Calculated properties

LaAuCuPt (space group Cmc2₁) by r2SCAN -> density 12.25 g/cm³, mean distance to the nearest neighbour 2.685 Å, lattice constant a 4.380 Å, lattice constant b 10.75 Å, lattice constant c 6.847 Å, mean distance from Cu to its 5 nearest neighbours 2.637 Å
Mg3In2Ga (space group Cmmm) by PBEsol -> density of states within about 0.4 eV of the Fermi level 0.374 states/eV per atom
Pd₃Cu₂ (space group P4/mmm), (001)-oriented surface, 9.0 Å thin film by HSE06 -> calculated band gap 0.00 eV
TiFe₂Al (space group P4/mmm), neutral iron vacancy, 32-atom cell, chemical potentials of the pure elements by PET-OMat-S (machine-learned potential) -> defect formation energy 1.54 eV
ordered HgAl₀.₅In₃.₅Sb₄Te (space group Pm) by N12 -> energy of formation -0.06 eV per atom
ordered Al₀.₂₅Ga₀.₇₅SI (space group Cm) by rVV10 -> energy of formation -0.89 eV per atom
Y2AgSe (space group Cmcm), (110) surface, 7.8 Å film by r2SCAN -> work function 2.89 eV
TlCuZrSe₃ (space group Cmcm), neutral native zirconium interstitial, 36-atom simulation cell by r2SCAN -> largest shift of a host atom 0.441 Å
SnTeS₄ (space group C2/m), freestanding sheet, 3-layer-thick film by rVV10 -> mean electron mass 0.44 electron masses
YGaF₆ (space group Fm3̄m) by PBEsol -> energy of formation -3.38 eV per atom
CaLaSe₂ (space group I4₁/amd), (001)-oriented surface, 17.8 Å thin film by HSE06 (remark: doubtful: it includes the strain energy of another functional's geometry) -> surface energy 0.44 J/m²
Ti₃Te (space group Pm3̄n) by PBEsol -> bulk modulus 129 GPa
ZnTa₂N₄ (space group I4₁/amd), copper substitutional on zinc, 1-in-4 replacement by r2SCAN (remark: doubtful: the moment doesn't fit the electron count, so bands are partly filled on this k-mesh) -> net spin moment of the cell 0.875 μB, largest spin moment on one atom 0.414 μB
AlPSe₃ (space group C2/m), neutral selenium-on-phosphorus antisite, 30-atom simulation cell by DD-r2SCANH (remark: doubtful) -> calculated widest gap near the Fermi level 1.119 eV, calculated gap between filled and empty levels 1.119 eV
Ti₃NbIr₄Co₄ (space group Imm2) by r2SCAN -> calculated band gap 0.00 eV
BaPtZn₃ (space group Cmc2₁), (010)-oriented surface, 18.0 Å thin film by r2SCAN+SOC (remark: doubtful: the cells may differ in a second way, such as a distortion that only some of them made, so their differences needn't come from the stated change) -> work function 2.82 eV
MgBe₃Cd₂Se₆ (space group P1) by PBEsol -> energy of formation -0.75 eV per atom
ScInZnSe₃ (space group Cmcm), (110)-oriented surface, 3.7 Å thin film by PBEsol -> surface energy 0.58 J/m²
NiO2 (space group P63mc), sheet, 4 layers by r2SCAN+rVV10 -> cleavage energy 0.41 J/m²
ordered YNi₂Ge₁.₅Si₀.₅ (space group P4̄m2), gold substitutional on nickel (site 2 of 3), 1-in-16 replacement by PBEsol -> substitution energy 0.44 eV
Ru2PtCuAl2 (space group P4/mmm), (110) surface, 8.5 Å film by r2SCAN -> surface energy 1.89 J/m²
Mg₃Rh₂Cu (space group P4/mmm) by PET-OMAD-S (machine-learned potential) -> volume 14.7 Å³ per atom
Ba₃ZnN₂O (space group P4/mmm), (110)-oriented surface, 5.7 Å thin film by HSE06 -> surface energy 0.29 J/m²
Ta₃WRu₂ (space group P4/mmm), neutral ruthenium-on-tantalum antisite (14-fold site), 24-atom cell, chemical potentials of the pure elements by MS-B86bl (remark: doubtful: it includes the strain energy of another functional's geometry) -> defect formation energy 1.28 eV
CaPdAs₂ (space group Cmcm), (001)-oriented surface, 6.9 Å thin film by r2SCAN -> work function 4.19 eV
L12 VPd₃, (111)-oriented surface, 11.1 Å thin film by r2SCAN -> spin polarisation near the Fermi level 55.44 %, largest spin moment on one atom 2.138 μB
Sr4BiP2 (space group I-42d) by rev-vdW-DF2 -> density of states within about 0.4 eV of the Fermi level 0.784 states/eV per atom
Mg6Zn3HgS2Te8 (space group Cm) by r2SCAN -> energy of formation -0.84 eV per atom
Nb3Co8Pt (space group P3m1) by PBEsol (remark: not the ground state) -> density of states within about 0.4 eV of the Fermi level 1.317 states/eV per atom, spin polarisation near the Fermi level -7.27 %, largest spin moment on one atom 0.687 μB
Ba₂Pt₆GeAs (space group R3̄m), lead substitutional on arsenic, 1-in-4 replacement by PBEsol -> substitution energy 2.38 eV
TiIrZnGa (space group F4̄3m), (110)-oriented surface, 8.6 Å thin film by HISS+SOC -> calculated band gap 0.00 eV
VCrRuGa (space group F4̄3m) by PBEsol (remark: doubtful) -> energy of formation -0.22 eV per atom